aluminum telluride (Al$_{2}$Te$_{3}$) (I4$_{1}$md), +3.6% strain applied along the [110] axis
functional: hybrid DFT (HSE06)
mean atomic volume: 36.1 Å³ per atom